* K4NiO4 (C2/m, no. 12): PET-OMat-S (machine-learned potential) volume per atom 19 Å3/atom